First-principles data

Task: estimate the r²SCAN+rVV10 result for In$_{4}$Se$_{3}$S (space group Pm, No. 6) (remark: doubtful: it includes the strain energy of another functional's geometry).
Answer: formation energy referenced to the R$\bar{3}$m phases of InS and InSe 3.260 meV per atom

Task: estimate the MS-B86bl result for In$_{4}$SeS$_{3}$ (space group Pm, No. 6) (remark: doubtful: it includes the strain energy of another functional's geometry).
Answer: formation energy referenced to the R$\bar{3}$m phases of InS and InSe 2.254 meV per atom